Relaxed structures from a DFT study of these cases:
- MoO2Cl2 adsorbed on a full inhibitor layer of benzoic acid (bound by PhCOOH + OH* → C7H5O2* + H2O; 3.4 per nm²) on amorphous SiO2 with 4.1 OH per nm²
- the reaction [C7H5O2]* + MoO2Cl2 → Cl* + [C7H5O2]MoO2Cl at a full inhibitor layer of benzoic acid (bound by PhCOOH + OH* → C7H5O2* + H2O; 3.4 per nm²) on amorphous SiO2 with 4.1 OH per nm²
- the reaction O-H* + MoO2Cl2 → O-MoO2Cl* + HCl at a full inhibitor layer of benzoic acid (bound by PhCOOH + OH* → C7H5O2* + H2O; 3.4 per nm²) on amorphous SiO2 with 4.1 OH per nm²
- MoO2Cl2 adsorbed on a full inhibitor layer of benzoic acid (bound by PhCOOH + OH* → C7H5O2* + H2O; 3.4 per nm²), less one molecule per cell, on amorphous SiO2 with 4.1 OH per nm²
- the reaction O-H* + MoO2Cl2 → O-MoO2Cl* + HCl at a full inhibitor layer of benzoic acid (bound by PhCOOH + OH* → C7H5O2* + H2O; 3.4 per nm²), less one molecule per cell, on amorphous SiO2 with 4.1 OH per nm²
- the reaction [C7H5O2]* + MoO2Cl2 → Cl* + [C7H5O2]MoO2Cl at a full inhibitor layer of benzoic acid (bound by PhCOOH + OH* → C7H5O2* + H2O; 3.4 per nm²), less one molecule per cell, on amorphous SiO2 with 4.1 OH per nm²

They can include metastable forms and reference structures, such as a clean host or a free molecule. Learned potentials proposed many of the starting structures, and made any amorphous part.

A slab (C35ClH31MoO67Si29), relaxed in r2SCAN+rVV10 with the first 34 atoms held:
164
Lattice="12.0481 0 0 -0.1842 12.0409 0 0 0 30" pbc="T T F"
H 6.495 8.504 6
H 1.397 2.37 6.221
H 5.891 4.253 6.189
H 11.44 11.547 6.236
O 0.269 11.591 6.618
O 0.771 2.226 6.933
O 8.161 3.645 7.092
H 10.633 4.226 7.212
Si 6.606 3.958 7.436
Si 6.571 8.685 7.449
Si 0.771 0.764 7.654
O 7.192 10.182 7.744
H 2.94 4.14 7.884
Si 9.444 3.98 8.027
O 5.941 2.668 8.148
O 7.549 7.546 8.092
O 5.076 8.57 8.086
O 2.237 0.405 8.21
O 6.488 5.182 8.481
O 9.145 0.083 8.704
O 11.695 0.874 8.784
O 9.067 5.368 8.81
O 3.884 10.753 8.875
O 9.703 2.679 8.951
Si 7.654 6.183 8.968
Si 7.948 10.878 9.001
Si 3.326 0.06 9.346
Si 10.2 1.178 9.301
Si 4.285 9.267 9.312
O 8.806 9.659 9.647
O 2.968 8.441 9.835
O 6.863 11.426 10.101
O 5.329 9.28 10.562
O 2.308 11.819 10.685
Si 2.994 4.298 9.326
O 2.975 5.892 9.464
O 4.475 1.167 9.663
Si 5.354 2.528 9.668
O 4.367 3.755 9.981
O 1.784 3.584 10.135
O 7.303 6.436 10.523
Si 2.838 7.023 10.578
O 6.507 2.673 10.823
O 10.309 1.091 10.909
Si 9.223 9.475 11.202
O 1.397 6.798 11.3
O 11.722 3.268 11.542
O 10.717 9.974 11.454
O 4.137 7.022 11.565
Si 1.293 3.308 11.657
O 9.001 7.966 11.714
Si 7.122 11.469 11.722
O 9.031 3.181 11.771
Si 10.442 2.365 11.912
Si 7.652 7.097 11.941
Si 4.96 8.393 11.911
Si 7.582 2.48 12.022
Si 1.999 0.299 12.128
O 7.846 0.89 12.096
O 8.26 10.408 12.087
O 1.959 1.927 12.204
O 0.313 11.807 12.256
O 6.409 7.989 12.504
O 1.695 4.57 12.619
Si 1.177 6.103 12.759
Si 11.441 10.606 12.752
O 5.962 11.139 12.81
O 3.957 9.226 12.859
O 7.967 5.995 13.083
O 2.777 11.611 13.202
O 0.24 9.347 13.312
O 10.706 1.849 13.415
O 11.71 6.099 13.384
O 7.168 2.874 13.556
O 1.943 7.18 13.72
O 10.386 11.25 13.83
Si 3.343 10.283 13.924
Si 1.163 8.486 14.321
Si 10.267 0.69 14.44
Si 5.916 11.29 14.445
Si 8.272 6.278 14.635
O 5.471 5.84 14.722
O 9.671 7.096 14.745
O 6.149 0.811 14.806
O 8.734 1.01 14.812
Si 7.361 1.869 14.822
Si 11.202 6.618 14.846
O 2.257 9.522 14.866
O 4.511 10.707 14.928
O 1.003 0.476 14.959
O 7.161 10.49 15.202
O 7.134 7.174 15.44
O 0.111 7.826 15.377
O 8.454 4.922 15.515
C 5.851 6.677 15.503
H 9.564 9.795 15.598
H 3.234 6.542 15.693
O 11.051 0.825 15.897
O 1.276 4.572 15.858
C 0.332 0.588 15.961
O 11.266 5.479 16.039
O 7.162 2.662 16.257
C 3.66 7.056 16.545
H 2.87 0.225 16.568
C 0.384 4.967 16.56
C 5.044 7.235 16.601
C 7.072 10.488 16.574
C 9.502 9.798 16.678
H 4.957 3.565 16.844
H 11.578 9.352 16.981
O 6.06 10.836 17.134
C 0.874 0.458 17.325
C 8.291 10.084 17.301
C 7.042 1.885 17.407
Mo 8.482 5.037 17.405
C 2.252 0.259 17.456
H 1.788 7.444 17.512
C 10.625 9.541 17.456
O 7.821 1.004 17.642
C 2.865 7.544 17.568
C 5.627 7.852 17.706
O 9.135 6.53 17.818
H 6.702 7.954 17.759
C 4.991 3.243 17.877
C 0.377 4.964 18.039
O 6.917 5.122 18
H 1.336 3.049 18.17
H 11.463 6.881 18.204
H 11.034 0.636 18.334
C 5.966 2.338 18.297
C 0.053 0.498 18.453
H 3.392 4.522 18.488
Cl 9.573 3.433 18.563
C 2.81 0.106 18.715
C 0.911 3.877 18.725
C 11.884 6.042 18.741
C 3.446 8.166 18.669
C 4.826 8.304 18.744
C 8.205 10.076 18.697
C 4.112 3.778 18.804
C 10.534 9.525 18.841
H 3.694 11.995 18.811
H 7.255 10.327 19.151
H 11.421 9.33 19.434
H 2.818 8.54 19.47
C 9.317 9.78 19.464
C 6.019 1.923 19.63
H 5.28 8.774 19.607
C 0.619 0.341 19.71
C 1.992 0.149 19.841
H 6.788 1.219 19.923
C 4.191 3.395 20.138
C 0.855 3.848 20.111
C 11.875 6.028 20.126
C 5.13 2.453 20.549
H 9.242 9.769 20.546
H 12.034 0.367 20.59
H 1.228 2.979 20.638
H 11.455 6.867 20.669
H 2.429 0.033 20.826
C 0.32 4.922 20.812
H 3.521 3.841 20.863
H 5.183 2.156 21.59
H 0.281 4.895 21.895

A slab (C35Cl2H32MoO67Si29), relaxed in r2SCAN+rVV10 with the first 34 atoms held:
166
Lattice="12.0481 0 0 -0.1842 12.0409 0 0 0 30" pbc="T T F"
H 6.495 8.504 6
H 1.397 2.37 6.221
H 5.891 4.253 6.189
H 11.44 11.547 6.236
O 0.269 11.591 6.618
O 0.771 2.226 6.933
O 8.161 3.645 7.092
H 10.633 4.226 7.212
Si 6.606 3.958 7.436
Si 6.571 8.685 7.449
Si 0.771 0.764 7.654
O 7.192 10.182 7.744
H 2.94 4.14 7.884
Si 9.444 3.98 8.027
O 5.941 2.668 8.148
O 7.549 7.546 8.092
O 5.076 8.57 8.086
O 2.237 0.405 8.21
O 6.488 5.182 8.481
O 9.145 0.083 8.704
O 11.695 0.874 8.784
O 9.067 5.368 8.81
O 3.884 10.753 8.875
O 9.703 2.679 8.951
Si 7.654 6.183 8.968
Si 7.948 10.878 9.001
Si 3.326 0.06 9.346
Si 10.2 1.178 9.301
Si 4.285 9.267 9.312
O 8.806 9.659 9.647
O 2.968 8.441 9.835
O 6.863 11.426 10.101
O 5.329 9.28 10.562
O 2.308 11.819 10.685
Si 2.999 4.307 9.325
O 3.02 5.902 9.455
O 4.472 1.16 9.664
Si 5.345 2.522 9.651
O 4.356 3.74 9.987
O 1.773 3.622 10.136
O 7.312 6.48 10.512
Si 2.859 7.022 10.577
O 6.537 2.659 10.746
O 10.309 1.08 10.908
Si 9.219 9.495 11.214
O 1.417 6.774 11.285
O 10.68 10.08 11.495
O 11.731 3.247 11.558
O 4.143 7.036 11.58
Si 1.3 3.327 11.66
O 9.024 7.983 11.739
Si 7.115 11.477 11.722
O 9.034 3.18 11.756
Si 10.44 2.343 11.923
Si 4.979 8.398 11.924
Si 7.576 2.484 11.963
Si 7.676 7.096 11.951
Si 2.004 0.326 12.115
O 7.844 0.897 12.098
O 8.23 10.401 12.1
O 2.002 1.953 12.195
O 0.309 11.897 12.327
O 6.43 7.986 12.518
O 1.717 4.574 12.637
Si 1.2 6.114 12.758
Si 11.395 10.709 12.804
O 5.952 11.15 12.811
O 3.972 9.25 12.865
O 7.994 5.912 12.993
O 2.736 11.639 13.238
O 0.196 9.433 13.328
O 10.648 1.888 13.435
O 7.027 2.917 13.431
O 11.731 6.059 13.369
O 1.9 7.253 13.698
Si 3.334 10.294 13.923
O 10.417 11.388 13.915
H 9.748 3.798 14.299
Si 1.091 8.533 14.319
O 5.411 5.85 14.417
Si 5.92 11.322 14.442
Si 8.48 5.681 14.506
Si 10.319 0.797 14.652
Si 7.331 2.001 14.739
O 6.212 0.847 14.752
O 9.034 4.191 14.815
O 9.67 6.752 14.808
O 8.767 1.306 14.861
Si 11.257 6.524 14.862
O 2.226 9.547 14.855
O 4.493 10.764 14.921
O 0.024 7.85 15.349
O 7.045 10.405 15.261
H 2.175 0.788 15.412
C 5.971 6.163 15.433
H 3.657 7.367 15.365
O 11.74 1.333 15.494
O 7.316 5.958 15.626
H 8.714 8.611 15.848
O 1.685 5.17 15.995
O 11.496 5.381 16.023
O 6.896 2.911 16.083
C 4.089 7.441 16.354
H 4.346 0.235 16.489
C 2.327 0.951 16.471
C 0.664 5.236 16.631
C 5.322 6.826 16.585
C 6.891 10.502 16.624
C 11.991 1.659 16.728
Cl 9.754 11.609 16.663
C 8.577 8.66 16.917
C 3.537 0.638 17.069
O 6.155 11.34 17.097
H 2.517 8.636 17.194
C 1.293 1.471 17.25
C 7.479 2.924 17.253
O 8.6 2.415 17.405
H 10.055 7.169 17.368
C 3.454 8.125 17.378
O 11.109 2.104 17.491
H 4.809 3.205 17.478
C 7.662 9.561 17.451
C 9.335 7.87 17.769
C 5.893 6.865 17.855
H 6.858 6.409 18.029
C 0.567 5.232 18.103
H 10.528 4.745 18.201
C 5.351 3.575 18.339
C 6.745 3.556 18.346
H 2.638 5.727 18.28
C 3.713 0.817 18.437
C 1.495 1.711 18.618
C 4.017 8.149 18.65
Mo 9.658 1.15 18.791
C 11.413 4.999 18.772
C 1.721 5.542 18.823
C 7.503 9.663 18.835
H 4.662 0.539 18.882
C 5.223 7.503 18.89
C 9.192 7.986 19.147
O 8.161 0.507 19.204
C 2.695 1.365 19.21
H 0.694 2.136 19.207
H 6.785 10.372 19.223
C 7.454 4.057 19.443
H 8.534 4.052 19.428
H 3.597 3.976 19.486
C 4.676 4.017 19.465
H 3.512 8.675 19.452
C 8.272 8.883 19.68
Cl 10.916 11.645 19.689
H 9.811 7.383 19.802
O 9.905 2.372 19.93
H 5.665 7.52 19.878
C 11.374 5.067 20.156
C 1.666 5.647 20.204
H 2.836 1.52 20.273
C 6.77 4.548 20.539
C 5.379 4.502 20.559
H 10.453 4.848 20.682
H 2.555 5.925 20.757
H 8.164 8.981 20.754
C 0.47 5.404 20.872
H 4.84 4.852 21.433
H 7.318 4.946 21.384
H 0.428 5.478 21.952

A slab (C28ClH27O63Si29), relaxed in r2SCAN+rVV10 with the first 34 atoms held:
148
Lattice="12.0481 0 0 -0.1842 12.0409 0 0 0 30" pbc="T T F"
H 6.495 8.504 6
H 1.397 2.37 6.221
H 5.891 4.253 6.189
H 11.44 11.547 6.236
O 0.269 11.591 6.618
O 0.771 2.226 6.933
O 8.161 3.645 7.092
H 10.633 4.226 7.212
Si 6.606 3.958 7.436
Si 6.571 8.685 7.449
Si 0.771 0.764 7.654
O 7.192 10.182 7.744
H 2.94 4.14 7.884
Si 9.444 3.98 8.027
O 5.941 2.668 8.148
O 7.549 7.546 8.092
O 5.076 8.57 8.086
O 2.237 0.405 8.21
O 6.488 5.182 8.481
O 9.145 0.083 8.704
O 11.695 0.874 8.784
O 9.067 5.368 8.81
O 3.884 10.753 8.875
O 9.703 2.679 8.951
Si 7.654 6.183 8.968
Si 7.948 10.878 9.001
Si 3.326 0.06 9.346
Si 10.2 1.178 9.301
Si 4.285 9.267 9.312
O 8.806 9.659 9.647
O 2.968 8.441 9.835
O 6.863 11.426 10.101
O 5.329 9.28 10.562
O 2.308 11.819 10.685
Si 3.007 4.305 9.326
O 3.023 5.899 9.46
O 4.471 1.162 9.664
Si 5.349 2.521 9.651
O 4.37 3.746 9.986
O 1.795 3.598 10.139
O 7.309 6.476 10.511
Si 2.864 7.022 10.58
O 6.548 2.656 10.736
O 10.341 1.101 10.907
Si 9.224 9.489 11.208
O 1.429 6.765 11.297
O 10.706 10.034 11.479
O 11.758 3.279 11.576
O 4.149 7.044 11.583
O 9.056 3.193 11.708
Si 1.331 3.32 11.669
O 9.029 7.98 11.728
Si 7.124 11.486 11.718
Si 10.461 2.384 11.905
Si 7.606 2.496 11.937
Si 7.688 7.089 11.947
Si 4.992 8.4 11.931
Si 2.008 0.296 12.132
O 7.873 0.905 12.079
O 8.239 10.405 12.089
O 1.988 1.925 12.205
O 0.317 11.847 12.381
O 6.443 7.977 12.519
O 1.778 4.565 12.632
Si 1.248 6.099 12.776
Si 11.395 10.645 12.806
O 5.953 11.181 12.804
O 4.019 9.25 12.905
O 8.041 5.914 12.98
O 2.758 11.612 13.24
O 10.686 1.849 13.404
O 7.093 2.947 13.407
O 11.789 6.036 13.4
O 0.191 9.393 13.381
O 1.956 7.252 13.693
O 10.311 11.294 13.857
Si 3.363 10.288 13.961
Si 1.136 8.505 14.347
Si 5.883 11.423 14.424
Si 10.199 0.743 14.457
Si 8.573 5.677 14.473
O 5.485 5.756 14.462
O 9.228 4.212 14.61
O 6.072 0.964 14.659
Si 7.297 2.003 14.709
O 8.663 1.122 14.827
O 9.729 6.779 14.825
Si 11.309 6.492 14.889
O 2.261 9.528 14.886
O 4.516 10.785 14.965
O 7.113 10.645 15.239
O 0.1 7.802 15.391
H 9.378 3.902 15.532
C 6.066 6.103 15.455
O 7.418 5.962 15.611
H 3.583 6.94 15.573
O 1.676 5.149 15.802
H 8.594 8.69 15.797
O 7.031 2.876 16.076
O 11.509 5.364 16.085
Cl 11.278 0.916 16.169
C 0.713 5.062 16.527
C 4.099 7.139 16.504
C 5.431 6.739 16.629
C 7.233 10.957 16.563
C 8.78 8.986 16.82
O 8.952 3.409 17.103
O 6.58 11.844 17.067
C 7.757 3.176 17.154
H 10.019 7.292 17.27
C 8.189 10.138 17.331
H 2.437 8.092 17.463
H 5.296 2.146 17.621
C 3.467 7.77 17.563
C 9.586 8.21 17.644
C 6.121 6.961 17.823
H 7.154 6.655 17.91
C 0.757 4.696 17.957
H 2.886 4.924 18.026
H 10.691 4.38 18.161
C 6.977 3.229 18.402
C 5.716 2.639 18.487
C 1.995 4.702 18.6
C 11.642 4.409 18.673
C 8.431 10.526 18.653
C 4.154 7.99 18.753
C 5.477 7.579 18.885
C 9.825 8.594 18.957
H 7.955 11.425 19.024
H 8.518 4.317 19.416
C 7.541 3.857 19.514
C 9.255 9.761 19.459
H 10.461 7.982 19.588
H 3.656 8.483 19.58
C 5.034 2.659 19.694
H 4.063 2.186 19.768
H 6.014 7.754 19.81
C 11.722 4.131 20.029
C 2.06 4.465 19.964
H 3.017 4.509 20.468
H 9.448 10.066 20.481
H 10.825 3.882 20.583
C 6.843 3.896 20.709
C 0.903 4.174 20.679
C 5.594 3.289 20.8
H 7.27 4.396 21.57
H 5.055 3.309 21.741
H 0.958 3.983 21.744

A slab (C28Cl2H28MoO66Si29), relaxed in r2SCAN+rVV10 with the first 34 atoms held:
154
Lattice="12.0481 0 0 -0.1842 12.0409 0 0 0 27.5" pbc="T T F"
H 6.495 8.504 6
H 1.397 2.37 6.221
H 5.891 4.253 6.189
H 11.44 11.547 6.235
O 0.269 11.591 6.618
O 0.771 2.226 6.933
O 8.161 3.645 7.092
H 10.633 4.226 7.212
Si 6.606 3.958 7.436
Si 6.571 8.685 7.449
Si 0.771 0.764 7.654
O 7.192 10.182 7.743
H 2.94 4.14 7.884
Si 9.444 3.98 8.027
O 5.941 2.668 8.148
O 7.549 7.546 8.092
O 5.076 8.57 8.086
O 2.237 0.405 8.21
O 6.488 5.182 8.481
O 9.145 0.083 8.704
O 11.695 0.874 8.784
O 9.067 5.368 8.81
O 3.884 10.753 8.875
O 9.703 2.679 8.951
Si 7.654 6.183 8.968
Si 7.948 10.878 9
Si 3.326 0.06 9.347
Si 10.2 1.178 9.301
Si 4.285 9.267 9.312
O 8.806 9.659 9.647
O 2.968 8.441 9.835
O 6.863 11.426 10.101
O 5.329 9.28 10.562
O 2.308 11.819 10.685
Si 3.018 4.301 9.329
O 3.002 5.895 9.482
O 4.467 1.166 9.66
Si 5.36 2.515 9.664
O 4.389 3.752 9.986
O 1.811 3.579 10.137
O 7.294 6.472 10.508
Si 2.847 7.028 10.593
O 6.531 2.604 10.795
O 10.361 1.117 10.902
Si 9.186 9.476 11.218
O 1.417 6.786 11.327
O 11.741 3.319 11.543
O 10.663 10.028 11.5
O 4.132 7.047 11.594
O 9.034 3.194 11.744
Si 1.314 3.326 11.659
O 9.007 7.964 11.73
Si 7.105 11.498 11.708
Si 10.459 2.407 11.889
Si 7.662 7.077 11.948
Si 4.977 8.405 11.929
Si 7.612 2.438 11.988
Si 2.01 0.294 12.133
O 7.981 0.863 12.057
O 8.161 10.354 12.108
O 1.947 1.924 12.214
O 0.328 11.811 12.377
O 6.416 7.959 12.525
O 1.759 4.566 12.63
O 5.864 11.345 12.732
Si 1.232 6.101 12.802
Si 11.417 10.602 12.804
O 4.012 9.273 12.89
O 7.992 5.904 12.989
O 2.767 11.637 13.249
O 10.735 1.863 13.376
O 11.776 6.054 13.434
O 0.216 9.345 13.352
O 7.105 2.771 13.492
O 1.971 7.219 13.739
O 10.362 11.271 13.878
Si 3.379 10.309 13.966
Si 10.318 0.745 14.438
Si 1.161 8.496 14.366
Si 5.962 11.3 14.386
Si 8.526 5.764 14.498
H 7.964 10.21 14.533
O 9.134 4.278 14.657
O 5.532 5.202 14.719
Si 7.416 1.908 14.833
O 9.698 6.854 14.801
O 6.291 0.768 14.933
O 8.828 1.104 14.92
Si 11.268 6.549 14.907
O 2.263 9.553 14.878
O 7.093 10.299 14.927
O 4.551 10.775 14.954
H 1.467 2.086 15.111
O 0.107 7.823 15.409
H 3.844 2.655 15.454
H 9.457 3.994 15.534
C 6.014 6.018 15.464
O 7.363 6.189 15.579
O 11.389 0.978 15.673
O 1.438 4.778 15.716
H 3.404 5.957 15.832
C 2.047 1.56 15.857
C 3.38 1.883 16.059
O 11.387 5.432 16.124
O 7.132 2.827 16.173
O 9.455 9.403 16.205
C 0.068 0.145 16.41
C 3.87 6.715 16.447
C 5.252 6.905 16.364
C 0.522 4.895 16.501
C 1.457 0.55 16.624
O 11.472 11.152 16.882
C 4.11 1.222 17.043
O 9.129 3.239 17.123
C 5.877 7.881 17.141
H 6.945 8.03 17.067
H 5.15 1.475 17.201
C 7.914 3.275 17.17
H 5.276 3.97 17.265
C 3.12 7.489 17.319
H 2.047 7.349 17.389
C 2.018 11.91 17.593
H 2.536 3.681 17.704
C 3.521 0.22 17.81
Mo 9.725 9.9 17.784
C 0.573 4.505 17.922
C 5.12 8.655 18.009
C 3.746 8.457 18.101
C 5.81 4.195 18.179
H 1.543 11.116 18.156
Cl 8.987 12.04 18.198
C 7.161 3.865 18.291
C 1.729 3.882 18.396
H 10.68 5.275 18.422
H 5.611 9.409 18.612
H 3.922 11.742 18.56
Cl 11.541 8.851 18.726
O 8.533 9.1 18.661
C 11.571 4.789 18.797
H 3.153 9.059 18.782
H 4.14 5.156 19.116
C 5.175 4.856 19.221
H 8.909 3.901 19.522
C 7.864 4.174 19.459
C 1.829 3.529 19.731
H 2.726 3.04 20.093
C 11.685 4.449 20.137
C 5.875 5.161 20.381
C 7.218 4.811 20.505
C 0.784 3.817 20.604
H 10.88 4.684 20.823
H 5.374 5.682 21.188
H 7.759 5.052 21.411
H 0.868 3.552 21.651

A slab (C28Cl2H28MoO66Si29), relaxed in r2SCAN+rVV10 with the first 34 atoms held:
154
Lattice="12.0481 0 0 -0.1842 12.0409 0 0 0 27.5" pbc="T T F"
H 6.495 8.504 6
H 1.397 2.37 6.221
H 5.891 4.253 6.189
H 11.44 11.547 6.235
O 0.269 11.591 6.618
O 0.771 2.226 6.933
O 8.161 3.645 7.092
H 10.633 4.226 7.212
Si 6.606 3.958 7.436
Si 6.571 8.685 7.449
Si 0.771 0.764 7.654
O 7.192 10.182 7.743
H 2.94 4.14 7.884
Si 9.444 3.98 8.027
O 5.941 2.668 8.148
O 7.549 7.546 8.092
O 5.076 8.57 8.086
O 2.237 0.405 8.21
O 6.488 5.182 8.481
O 9.145 0.083 8.704
O 11.695 0.874 8.784
O 9.067 5.368 8.81
O 3.884 10.753 8.875
O 9.703 2.679 8.951
Si 7.654 6.183 8.968
Si 7.948 10.878 9
Si 3.326 0.06 9.347
Si 10.2 1.178 9.301
Si 4.285 9.267 9.312
O 8.806 9.659 9.647
O 2.968 8.441 9.835
O 6.863 11.426 10.101
O 5.329 9.28 10.562
O 2.308 11.819 10.685
Si 3.011 4.294 9.328
O 2.996 5.888 9.474
O 4.468 1.164 9.658
Si 5.357 2.516 9.662
O 4.384 3.75 9.985
O 1.805 3.558 10.125
O 7.303 6.469 10.512
Si 2.845 7.023 10.584
O 6.53 2.602 10.787
O 10.354 1.117 10.903
Si 9.191 9.484 11.218
O 1.41 6.789 11.305
O 11.737 3.309 11.546
O 10.658 10.049 11.518
O 4.138 7.035 11.579
Si 1.312 3.316 11.652
O 9.013 7.972 11.73
Si 7.098 11.501 11.706
O 9.023 3.194 11.752
Si 10.448 2.406 11.892
Si 4.977 8.394 11.921
Si 7.599 2.44 11.991
Si 7.672 7.08 11.95
Si 2.016 0.287 12.141
O 7.973 0.865 12.059
O 8.15 10.349 12.11
O 1.947 1.917 12.213
O 0.338 11.801 12.406
O 6.419 7.96 12.523
O 1.764 4.571 12.595
O 5.859 11.34 12.731
Si 1.231 6.101 12.779
Si 11.398 10.617 12.837
O 4.005 9.262 12.873
O 8.026 5.928 13.003
O 2.787 11.637 13.259
O 10.711 1.865 13.382
O 11.772 6.056 13.403
O 0.167 9.348 13.406
O 7.056 2.77 13.481
O 1.969 7.234 13.699
O 10.324 11.288 13.892
Si 3.388 10.292 13.961
H 7.855 10.122 14.227
Si 10.252 0.766 14.445
Si 1.159 8.487 14.365
Si 5.968 11.306 14.385
Si 8.538 5.781 14.52
O 5.577 5.293 14.643
O 9.103 4.279 14.676
Si 7.34 1.92 14.837
O 9.736 6.839 14.848
O 6.21 0.777 14.942
O 8.758 1.13 14.905
Si 11.305 6.505 14.904
O 2.265 9.545 14.869
O 7.212 10.41 14.883
O 4.58 10.716 14.949
C 6.034 6.075 15.438
O 0.146 7.771 15.422
H 9.411 3.976 15.55
O 1.513 4.819 15.49
H 1.655 1.124 15.607
O 7.38 6.25 15.59
O 11.341 0.989 15.67
H 3.434 5.957 15.725
O 11.46 5.327 16.064
O 7.039 2.862 16.154
C 0.619 4.759 16.306
H 3.967 0.784 16.415
C 3.864 6.693 16.391
C 5.242 6.914 16.357
C 1.832 0.659 16.568
C 11.424 0.37 16.845
C 3.127 0.474 17.025
O 9.031 3.198 17.128
C 7.817 3.301 17.154
C 5.826 7.86 17.201
H 6.895 8.025 17.17
H 2.802 3.691 17.315
H 5.146 3.804 17.323
H 2.005 7.224 17.322
C 3.075 7.398 17.284
C 0.747 0.245 17.351
Cl 10.022 9.093 17.393
O 10.233 11.985 17.397
C 0.728 4.109 17.622
C 1.972 3.603 18.005
Cl 7.507 0.091 18.104
C 3.658 8.335 18.133
C 5.027 8.572 18.085
C 7.081 3.975 18.235
C 5.702 4.184 18.171
H 10.726 4.393 18.169
C 3.162 11.921 18.264
C 11.684 4.007 18.483
C 0.786 11.706 18.604
H 4.177 11.767 18.61
H 5.484 9.299 18.745
Mo 8.899 10.58 18.72
H 3.037 8.886 18.828
H 4.008 5.112 19.099
C 2.084 11.531 19.055
C 2.121 3.003 19.244
C 5.07 4.916 19.166
H -0.059 11.406 19.211
H 8.882 4.318 19.343
C 7.814 4.488 19.31
O 7.849 9.474 19.427
H 3.086 2.613 19.542
C 11.832 3.381 19.711
H 2.258 11.087 20.028
O 9.823 11.111 20.02
C 1.025 2.883 20.093
C 5.805 5.431 20.227
C 7.178 5.211 20.303
H 10.98 3.276 20.372
H 5.309 6.017 20.99
H 1.139 2.395 21.054
H 7.75 5.619 21.127

A slab (C28Cl2H28MoO66Si29), relaxed in r2SCAN+rVV10 with the first 34 atoms held:
154
Lattice="12.0481 0 0 -0.1842 12.0409 0 0 0 27.5" pbc="T T F"
H 6.495 8.504 6
H 1.397 2.37 6.221
H 5.891 4.253 6.189
H 11.44 11.547 6.235
O 0.269 11.591 6.618
O 0.771 2.226 6.933
O 8.161 3.645 7.092
H 10.633 4.226 7.212
Si 6.606 3.958 7.436
Si 6.571 8.685 7.449
Si 0.771 0.764 7.654
O 7.192 10.182 7.743
H 2.94 4.14 7.884
Si 9.444 3.98 8.027
O 5.941 2.668 8.148
O 7.549 7.546 8.092
O 5.076 8.57 8.086
O 2.237 0.405 8.21
O 6.488 5.182 8.481
O 9.145 0.083 8.704
O 11.695 0.874 8.784
O 9.067 5.368 8.81
O 3.884 10.753 8.875
O 9.703 2.679 8.951
Si 7.654 6.183 8.968
Si 7.948 10.878 9
Si 3.326 0.06 9.347
Si 10.2 1.178 9.301
Si 4.285 9.267 9.312
O 8.806 9.659 9.647
O 2.968 8.441 9.835
O 6.863 11.426 10.101
O 5.329 9.28 10.562
O 2.308 11.819 10.685
Si 3.009 4.296 9.329
O 2.976 5.889 9.485
O 4.465 1.168 9.658
Si 5.356 2.518 9.662
O 4.386 3.758 9.983
O 1.809 3.552 10.128
O 7.31 6.465 10.516
Si 2.839 7.028 10.593
O 6.527 2.608 10.79
O 10.353 1.116 10.902
Si 9.193 9.484 11.219
O 1.408 6.804 11.328
O 11.735 3.315 11.534
O 10.664 10.043 11.516
O 4.136 7.036 11.581
O 9.023 3.198 11.742
Si 1.309 3.318 11.654
O 9.014 7.973 11.734
Si 7.099 11.501 11.705
Si 10.447 2.412 11.882
Si 4.976 8.395 11.922
Si 7.6 2.444 11.989
Si 7.672 7.079 11.956
Si 2.018 0.29 12.141
O 7.968 0.868 12.056
O 8.16 10.358 12.11
O 1.943 1.92 12.219
O 0.34 11.802 12.401
O 6.417 7.96 12.523
O 1.75 4.574 12.601
O 5.855 11.331 12.719
Si 1.224 6.105 12.797
Si 11.41 10.61 12.832
O 3.998 9.26 12.874
O 8.024 5.934 13.021
O 2.787 11.637 13.259
O 10.715 1.872 13.368
O 11.766 6.065 13.429
O 0.187 9.344 13.395
O 7.077 2.776 13.484
O 1.968 7.223 13.73
O 10.346 11.283 13.898
Si 3.387 10.293 13.963
H 7.908 10.173 14.265
Si 10.276 0.767 14.433
Si 1.162 8.489 14.378
Si 5.969 11.295 14.374
Si 8.525 5.803 14.546
O 9.088 4.302 14.725
O 5.581 5.281 14.678
Si 7.362 1.902 14.827
O 6.221 0.771 14.912
O 8.777 1.103 14.89
Si 11.293 6.528 14.925
O 9.725 6.864 14.864
O 2.268 9.547 14.879
O 7.189 10.372 14.873
O 4.582 10.715 14.948
O 0.133 7.799 15.437
H 1.693 1.36 15.48
O 1.475 4.787 15.529
C 6.023 6.075 15.471
O 11.384 1.026 15.635
H 9.405 3.998 15.593
O 7.365 6.288 15.608
H 3.422 5.903 15.765
O 11.439 5.364 16.1
H 4.058 1.139 16.174
O 7.084 2.833 16.154
C 1.944 0.872 16.414
C 0.588 4.779 16.355
C 3.841 6.641 16.435
C 5.215 6.887 16.4
C 11.576 0.416 16.797
C 3.267 0.758 16.808
C 0.925 0.362 17.228
O 9.084 3.033 17.155
C 7.871 3.13 17.198
C 5.782 7.843 17.247
H 6.847 8.033 17.209
H 5.314 4.04 17.283
C 3.04 7.334 17.328
Cl 9.374 9.332 17.34
H 2.764 3.718 17.381
H 1.973 7.145 17.363
O 10.456 11.971 17.419
O 7.786 0.101 17.585
C 0.697 4.182 17.695
C 3.58 0.14 18.015
C 1.939 3.669 18.082
C 4.972 8.541 18.132
C 5.825 4.128 18.234
C 3.606 8.282 18.176
H 4.619 0.04 18.311
H 10.707 4.536 18.275
C 7.134 3.66 18.357
C 1.057 11.8 18.449
Mo 8.619 11.167 18.504
C 11.665 4.141 18.58
H 5.414 9.279 18.79
C 2.382 11.696 18.839
H 2.974 8.826 18.869
H 0.258 11.423 19.076
H 4.218 5.161 19.203
C 2.096 3.11 19.339
C 5.213 4.747 19.314
O 7.555 10.336 19.506
H 3.058 2.711 19.635
H 8.818 3.385 19.648
C 7.808 3.77 19.576
C 11.828 3.571 19.833
H 2.63 11.233 19.787
Cl 9.805 0.379 20.163
C 1.014 3.055 20.212
H 10.991 3.527 20.52
C 5.884 4.852 20.527
C 7.176 4.349 20.663
H 1.134 2.607 21.192
H 5.402 5.334 21.369
H 7.691 4.423 21.613
